W2Zr7Sc3N12 (001) (space group C2/m), sites: 2
functional: RPA, on RPBE's structures
RPA adsorption energy of CO: -1.20 eV